First-principles data

TASK on r²SCAN geometries run on InN (space group P63mc) with 2.78% Sn occupancy of the In sites (8.9×10²⁰ Sn atoms per cm³), neutral dopants in a periodic supercell, undoped r2SCAN lattice parameters, without SOC (remark: not checked against measurements) finished: number of delocalised electrons contributed per dopant = 1
hybrid DFT (HSE06) run on m-hafnium dioxide, carbon-for-oxygen substitution paired with a sulfur-for-oxygen substitution, charge -1, spin 1/2, on the O site with 4 Hf at a mean 2.20 Å and the O site with 3 Hf at a mean 2.08 Å, about C1 symmetry, nucleus: S with 4 Hf at 2.37 to 3.02 Å, 1 C at 2.39 Å and 1 O at 2.70 Å, part of the defect, 2.39 Å from the atom with the most spin (remark: this charge is never the stable one; the isotropic part lacks core polarization) finished: ³³S principal hyperfine coupling constant of smallest magnitude = 36.3 MHz, sulfur-33 hyperfine interaction principal value of second-largest magnitude = 36.8 MHz, ³³S HFC tensor principal component (largest in magnitude) = 95.7 MHz
r²SCAN+rVV10 run on Si(111) with each topmost Si atom capped by a single OH group, band of the symmetric Mo-O stretch of O bonded to Mo (one mode per cell) at the reacting site after the step O-H* + MoO2Cl2 → O-MoO2Cl* + HCl, A_cell = 1.2 nm² (remark: an idealized termination; the product may have lower forms) finished: mean bond length ⟨r⟩ of the stretching bonds = 1.698 Å, Cartesian force constant of the bonded pair projected onto the bond axis = 46.6 eV/Å²
DFT (r2SCAN) run on a-GaZnO (Ga:Zn = 5:1), H atom (neighbours Ga at 1.54 Å (which has 3 O), Zn at 2.23 Å (4 O); nearest O at 2.63 and 2.66 Å) at an O vacancy holding one H (charge 0; as H on metal; the missing O was bonded to 2 Ga and 1 Zn; nearest metals Ga at 1.6 Å, Zn at 2.1 Å, Ga at 2.8 Å, Ga at 3.1 Å and Ga at 3.2 Å) (remark: not checked against measurements; a learned potential made the glass; this form is never the stable one in HSE06) finished: isotropic hyperfine coupling a_iso(¹H) = 6.8 MHz, principal ¹H hyperfine coupling constant of least magnitude = 5.6 MHz, ¹H HFCC (intermediate-magnitude principal component) = 6.0 MHz, A_max(¹H) (hyperfine principal value of largest magnitude) = 8.7 MHz
PBEsol on rescaled r²SCAN geometries run on aluminum (Al) (Fm-3m), interstitial phosphorus, p(P2) = 1 bar, compound formation neglected (remark: not checked against measurements) finished: log10 of the equilibrium concentration of dissolved P in atoms per host atom at 100 °C = -18.4, log10 of the equilibrium concentration of dissolved P in atoms per host atom at 400 °C = -11.9, log10 of the equilibrium concentration of dissolved P in atoms per host atom at 800 °C = -8.8
LAK on r²SCAN geometries run on amorphous Ga-Zn oxide (Ga:Zn = 1:1), Ga atom (bonded to 4 O; 2.60 Å from the defect) at interstitial H (charge -1; as a hydroxyl; nearest metals Zn at 2.4 Å, Ga at 2.5 Å, Ga at 2.6 Å, Zn at 2.6 Å and Ga at 2.9 Å) (remark: such values missed their lab check; a learned potential made the glass; metals trap two of the electrons) finished: ⁷¹Ga quadrupolar coupling constant C_Q = 19.0 MHz
transition-state theory with Eckart tunneling on ωB97M-V//ωB97X-D3(BJ) run on gas-phase ligand-exchange reaction Sn(N(CH3)2)4 + SiH2Cl2 → Sn(N(CH3)2)3Cl + SiH2ClN(CH3)2 (remark: not checked against measurements; part of the path wasn't followed, so the barrier may be higher; a lower saddle may exist; overstated, as the saddle lies below the reactants) finished: log10 of the per-collision reaction probability at 100 °C in the high-pressure limit = -5.9, log10 of the per-collision reaction probability at 200 °C in the high-pressure limit = -6.0, log10 of the per-collision reaction probability at 300 °C in the high-pressure limit = -6.1, log10 of the per-collision reaction probability at 400 °C in the high-pressure limit = -6.1
DFT (PBEsol) run on Ni (Fm-3m), vanadium (V, which isn't a vacancy) on Ni's site next to a vacancy of Ni, in the lowest form on its migration path (remark: the same calculation in RPBE missed its lab check) finished: algebraically smallest eigenvalue of Pij, the elastic dipole tensor (positive if the crystal expands) = -4.8 eV, middle principal value of the elastic dipole tensor Pij (positive = expands the crystal) = -3.4 eV, highest principal component of the elastic dipole tensor, P_max (positive for expansion of the host) = -3.3 eV
r²SCAN+rVV10 run on a shorted capacitor of wurtzite ZnO (0001) between Co(0001) electrodes, 8 cation planes thick, hcp Co strained to fit the film, abrupt single-domain model (remark: not checked against measurements; an electrode reconstructed; carriers spilled into the film in r2SCAN+rVV10, so barriers and fields reflect a pinned band edge, not the interface) finished: polarisation perpendicular to the film for its central atomic structure at E = 0, relative to the h-BN-like layered phase = 87.7 μC cm⁻², D-field in the middle of the film = 90.1 μC cm⁻²
HISS run on regular Si atom (as a self-trapping site) near the interface of SiO2 on Si(110), site in the amorphous SiO2 film, 4.0 Å off interface 2, CN = 4 (O) (remark: one site in one model; shallow levels aren't counted) finished: q for all EF within the Si band gap = 0.00 e
r²SCAN with a full core hole run on amorphous In-Ga-Zn-O (In:Ga:Zn = 2:1:1), O atom (neighbours Ga at 1.89 Å (which has 3 O), Zn at 1.98 Å (4 O), In at 2.09 Å (5 O); 2.6 Å from the defect) at an O vacancy (charge 0; the missing O was bonded to 2 In and 1 Ga; nearest metals Ga at 1.6 Å, In at 1.7 Å, In at 2.2 Å, Zn at 3.8 Å and In at 3.9 Å), spectrum broadened by 1 eV, photon energies calibrated using the experimental ZnO peak (remark: such values missed their lab check; a learned potential made the glass) finished: O K-edge XANES onset energy at σ = 0.25 Mb = 530.96 eV, normalized first moment of the O K-edge XAS spectrum over 528–548 eV = 538.40 eV, O K-edge XANES peak energy (peak 1 of 4) = 533.3 eV, O K-edge NEXAFS peak energy (2nd peak out of 4) = 535.7 eV, energy of the 3rd of 4 peaks in the O K-edge XAS spectrum = 537.7 eV, O K-edge XAS peak position (4th of 4 peaks) = 541.5 eV
DFT (r2SCAN) run on m-zirconium oxide, fluorine-for-oxygen substitution paired with a silicon-for-zirconium substitution, charge -1, on the O site with 4 Zr at 2.15 to 2.27 Å, atom: Zr with 6 O at 2.01 to 2.22 Å and 1 F at 2.21 Å, 2.2 Å from the defect finished: net Bader charge on Zr in the ground state = 2.66 e, change in Zr Bader charge relative to the perfect crystal = 0.00 e